Computed values

crystal	symmetry	case	functional	remark	result
bixbyite In2O3	Ia-3, no. 206	interstitial oxygen complexed with hydrogen at an interstitial site, net spin moment: 1 μB for charge +2, 0 μB for charge +1, metastable defect configuration for charge +1	r2SCAN	the pair isn't bound at some charges	offset ΔQ of the potential energy curve minima for charge states +2 and +1 2.36 amu^½ Å; largest atomic displacement between the +2 and +1 charge states 0.16 Å
AlN	-	palladium-on-aluminum substitution, N↑ − N↓ equivalent to 3 μB at q = 0 and 2 μB at q = -1	r2SCAN	-	offset ΔQ of the potential energy curve minima for charge states 0 and -1 1.08 amu^½ Å; largest atomic displacement between the 0 and -1 charge states 0.12 Å
V_O defect in the interface region of a-La2O3 on a-SiO2	-	3.3 Å deep in the a-SiO2 layer measured from interface 2, bonded to 2 Si	HSE06	one site in one model; a nearby site is lower; a lower state of another sort isn't counted; this method missed its lab check; includes rebonding	total mass-weighted displacement, +2/0 15.7 amu^½ Å
rutile SnO2	P42/mnm	C on O's site, net spin 1 μB at charge +5 and 0 μB at charge +4, in a metastable form at charge +5	r2SCAN	it has rearranged away from the named sites; one charge is never the lowest (negative U); the same atoms are lower as another defect; an unsure charge correction; one charge would lose its carrier to a band	offset ΔQ of the potential energy curve minima for charge states +5 and +4 4.22 amu^½ Å; largest atomic displacement between the +5 and +4 charge states 0.31 Å
gallium on the hafnium site near the interface of a-HfO2 on a-In3GaZn2O8	-	1.9 Å deep in the a-HfO2 layer measured from interface 1, bonded to 8 O	HSE06	one site in one model; includes a wider rearrangement of the stack; involves a charge at which the stack's own anions bond to each other; not converged with the cell's size; this method missed its lab check; includes rebonding	total mass-weighted displacement, +1/-1 12.9 amu^½ Å
BN	F-43m, no. 216	boron vacancy, N↑ − N↓ equivalent to 3 μB at q = 0 and 2 μB at q = -1	HSE06	-	offset ΔQ of the potential energy curve minima for charge states 0 and -1 0.47 amu^½ Å; largest atomic displacement between the 0 and -1 charge states 0.06 Å
cubic Y2O3	-	hafnium-on-yttrium substitution, 6-coordinate Y site, mean Y–O bond length 2.28 Å, spin-only moments 1 μB (charge 0) and 0 μB (charge -1), charge 0 in a higher-lying local minimum	DD-r2SCAN	-	offset ΔQ of the potential energy curve minima for charge states 0 and -1 4.63 amu^½ Å; largest atomic displacement between the 0 and -1 charge states 0.36 Å
GaN	-	zinc-on-gallium substitution complexed with a beryllium-on-gallium substitution, N↑ − N↓ equivalent to 0 μB at q = 0 and 1 μB at q = -1	HSE06	one charge is never the lowest (negative U)	offset ΔQ of the potential energy curve minima for charge states 0 and -1 5.26 amu^½ Å; largest atomic displacement between the 0 and -1 charge states 0.71 Å
alpha-Al2O3	R-3c	Be on Al's site, net spin 1 μB at charge 0 and 0 μB at charge -1	HSE06	-	offset ΔQ of the potential energy curve minima for charge states 0 and -1 1.54 amu^½ Å; largest atomic displacement between the 0 and -1 charge states 0.14 Å
monoclinic HfO2	P21/c	S on O's site next to a vacancy of O, on the O site with 3 Hf neighbours at a mean 2.08 Å and the O site with 3 Hf neighbours at a mean 2.08 Å, net spin 1 μB at charge +1 and 0 μB at charge 0, in a metastable form at charge 0	DD-r2SCAN	-	offset ΔQ of the potential energy curve minima for charge states +1 and 0 3.38 amu^½ Å; largest atomic displacement between the +1 and 0 charge states 0.16 Å
InGaZnO4	P2/m, no. 10	nitrogen-on-oxygen substitution complexed with a lithium-on-zinc substitution, ordered cation arrangement, at the O site with 2 Ga and 2 Zn nearest neighbours, mean distance 2.03 Å, net magnetization 0 μB in charge state 0 and 1 μB in charge state -1, metastable structure in charge state 0	HSE06	one charge is never the lowest (negative U); a lower electronic state was found	offset ΔQ of the potential energy curve minima for charge states 0 and -1 1.93 amu^½ Å; largest atomic displacement between the 0 and -1 charge states 0.10 Å
As-site vacancy near the interface of Al2O3 atop As-terminated GaAs(001)	-	9.4 Å into the GaAs from interface 1, the upper As-terminated (001) face of GaAs against Al2O3, at a site bonded to 4 Ga	HSE06	one site in one model; one charge is only metastable; this method missed its lab check	total mass-weighted displacement, +3/+1 14.3 amu^½ Å
Si	-	interstitial silicon complexed with a substitutional zinc impurity, N↑ − N↓ equivalent to 1 μB at q = +1 and 0 μB at q = 0	DD-r2SCAN	it has rearranged away from the named sites	offset ΔQ of the potential energy curve minima for charge states +1 and 0 0.27 amu^½ Å; largest atomic displacement between the +1 and 0 charge states 0.01 Å
4H-SiC	P63mc	Mg on Si's site next to interstitial H, on the quasi-cubic site of Si, net spin 1 μB at charge 0 and 0 μB at charge -1	DD-r2SCAN	-	offset ΔQ of the potential energy curve minima for charge states 0 and -1 0.82 amu^½ Å; largest atomic displacement between the 0 and -1 charge states 0.07 Å
oxygen interstitial near the heterointerface of an amorphous HfO2 film on amorphous Al2O3	-	distance to interface 1 = 1.8 Å, in a-HfO2, local coordination 2 Al + 1 O at q = +2, 4 Al at q = -2	HSE06	one site in one model; the glass itself may hold the carrier; the defect moves or rebonds away from this site; its depth differs with its charge; this method missed its lab check; includes rebonding	total mass-weighted displacement, +2/0 26.6 amu^½ Å
beta-Si3N4	P63/m, no. 176	nitrogen vacancy complexed with an oxygen-on-nitrogen substitution, at N sites with 3 Si neighbors (average 1.73 Å) and 3 Si neighbors (average 1.74 Å), spin moment 1 μB in the +1 charge state and 0 μB in the 0 charge state	r2SCAN	one charge is never the lowest (negative U)	offset ΔQ of the potential energy curve minima for charge states +1 and 0 1.70 amu^½ Å; largest atomic displacement between the +1 and 0 charge states 0.18 Å
zinc-blende GaP	F-43m	Rh on Ga's site, net spin 3 μB at charge -1 and 2 μB at charge -2	HISS	-	offset ΔQ of the potential energy curve minima for charge states -1 and -2 2.28 amu^½ Å; largest atomic displacement between the -1 and -2 charge states 0.13 Å
monoclinic ZrO2	-	selenium-on-oxygen substitution, 3-coordinate O site, mean O–Zr bond length 2.09 Å, spin-only moments 0 μB (charge +4) and 1 μB (charge +3), charge +4 in a higher-lying local minimum	HISS	it has rearranged away from the named sites; one charge is never the lowest (negative U)	offset ΔQ of the potential energy curve minima for charge states +4 and +3 4.65 amu^½ Å; largest atomic displacement between the +4 and +3 charge states 0.47 Å
rutile GeO2	-	mercury-on-germanium substitution, N↑ − N↓ equivalent to 1 μB at q = -1 and 0 μB at q = -2	HSE06	-	offset ΔQ of the potential energy curve minima for charge states -1 and -2 1.15 amu^½ Å; largest atomic displacement between the -1 and -2 charge states 0.10 Å
MgO	Fm-3m	Ag on Mg's site, net spin 1 μB at charge 0 and 0 μB at charge -1	HSE06	-	offset ΔQ of the potential energy curve minima for charge states 0 and -1 1.42 amu^½ Å; largest atomic displacement between the 0 and -1 charge states 0.13 Å
ZnTe	-	tin-on-zinc substitution, N↑ − N↓ equivalent to 1 μB at q = +1 and 0 μB at q = 0	DD-r2SCAN	-	offset ΔQ of the potential energy curve minima for charge states +1 and 0 3.48 amu^½ Å; largest atomic displacement between the +1 and 0 charge states 0.14 Å
CdTe	-	rhenium-on-cadmium substitution, N↑ − N↓ equivalent to 1 μB at q = +2 and 0 μB at q = +1	HISS	-	offset ΔQ of the potential energy curve minima for charge states +2 and +1 3.03 amu^½ Å; largest atomic displacement between the +2 and +1 charge states 0.10 Å
cubic BAs	-	chromium-on-boron substitution, N↑ − N↓ equivalent to 3 μB at q = 0 and 4 μB at q = -1	r2SCAN	-	offset ΔQ of the potential energy curve minima for charge states 0 and -1 2.33 amu^½ Å; largest atomic displacement between the 0 and -1 charge states 0.17 Å
a Ga vacancy near the interface of pseudomorphic Al0.5Ga0.5N on GaN(0001)	-	1.0 Å into the Al0.5Ga0.5N from interface 2, the N face, (000-1), of GaN against Al0.5Ga0.5N, at a site bonded to 4 N	HSE06	one site in one model; the defect moves or rebonds away from this site; this method missed its lab check; includes rebonding	total mass-weighted displacement, +3/0 11.2 amu^½ Å